Calculated properties

Crystal & Space group & Case & Method & Result & experiment \\
\hline
CaCu$_{4}$MgO$_{8}$ & I-4 & - & DFT-PBEsol & density 5.20 g/cm³ & - \\
K$_{3}$FeO$_{4}$ (potassium ferrate(V)) & I-42m & - & DFT-PBE & density 2.53 g/cm³; energy above competing phases 17 meV/atom; cohesive energy 3.92 eV/atom & - \\
Mn3Co3Zn & R-3 & - & DFT-r2SCAN & density 8.06 g/cm³; cohesive energy 3.73 eV/atom; states at Fermi level 0.84 per eV per atom & - \\
CsU$_{2}$Se$_{6}$ & Immm & - & DFT-PBE & density 6.76 g/cm³; cohesive energy 4.31 eV/atom; states at Fermi level 1.22 per eV per atom & - \\
TiPdAl & Cmcm & - & DFT-PBE & density 6.32 g/cm³; energy above competing phases 78 meV/atom; cohesive energy 4.74 eV/atom; states at Fermi level 0.92 per eV per atom & - \\
wurtzite zinc(II) oxide & - & - & DFT-r2SCAN & density 5.72 g/cm³; energy above competing phases -971 meV/atom; cohesive energy 3.79 eV/atom & density 5.68 g/cm³ (zincite, from specific gravity), cohesive energy 174 kcal/mol \\
PdTeI & P42/mmc & - & r²SCAN+rVV10 & density 6.81 g/cm³; energy above competing phases -36 meV/atom; cohesive energy 3.15 eV/atom; states at Fermi level 0.31 per eV per atom & - \\
CuGaCl$_{4}$ & I-4 & - & DFT-PBE & density 2.63 g/cm³; energy above competing phases -31 meV/atom; cohesive energy 2.93 eV/atom & - \\
YMnV$_{2}$O$_{6}$ & Pmc2$_{1}$ & - & DFT-r2SCAN & density 5.38 g/cm³; energy above competing phases 29 meV/atom; cohesive energy 6.21 eV/atom; states at Fermi level 0.21 per eV per atom & - \\
Ag$_{7}$F$_{5}$ & P-1 & - & DFT-HSE06 & density 7.53 g/cm³; energy above competing phases 37 meV/atom & - \\
BaGeF$_{6}$ (barium hexafluorogermanate) & R-3m & - & r²SCAN+rVV10 & density 4.97 g/cm³; energy above competing phases -125 meV/atom; cohesive energy 4.87 eV/atom & density 4.56 g/cm³ \\
chalcopyrite BeGeP$_{2}$ & - & - & DFT-r2SCAN & density 3.41 g/cm³; cohesive energy 3.95 eV/atom & - \\
LaRh4Ge & P-6m2 & - & DFT-r2SCAN & density 9.87 g/cm³; energy above competing phases 86 meV/atom; cohesive energy 5.48 eV/atom; states at Fermi level 0.73 per eV per atom & - \\
Cs$_{2}$O (caesium oxide) & P2$_{1}$/c & - & DFT-PBE & density 4.21 g/cm³; energy above competing phases 65 meV/atom; cohesive energy 2.43 eV/atom & Cs2O (CdI2 type): cohesive energy 173 kcal/mol; Cs2O (R-3m): density 4.65 g/cm³ \\
NiZnGe & P4/mbm & - & DFT-r2SCAN & density 7.67 g/cm³; energy above competing phases 27 meV/atom; cohesive energy 3.52 eV/atom; states at Fermi level 0.32 per eV per atom & - \\
Na3Co3Ge2O10 & Cm & no spin & DFT-r2SCAN & density 4.78 g/cm³; cohesive energy 4.71 eV/atom & - \\